Calculated properties

cubic TiPdZn2 (Fm-3m, cubic), +2.4% uniaxial strain along [110] by PET-MAD-S 1.6 (machine-learned potential) => atomic volume 14.4 Å³ per atom